Computed values

## silicon monotelluride (space group Cmc21, orthorhombic)
r²SCAN+rVV10 results
formation energy from the elements: 0.0 eV atom⁻¹

## Li6NiV2O6F3 (space group P-31m, trigonal)
r²SCAN+U results
site magnetic moment (max.): 1.65 Bohr magnetons
magnetization: 0.08 T
min(E_non-FM) − E_FM: -2 meV per magnetic atom

## ZnGaGeN3 (space group P21, monoclinic), (102) surface
r²SCAN results
remark: may be polar
surface energy σ: 1.9 J/m2

## Cu3Se4 (space group R-3m, rhombohedral)
optB86b-vdW results
density ρ: 5.87 g/cm^3
ΔE vs. competing phases: 52 meV atom⁻¹
DOS at E_F: 0.86 per eV per atom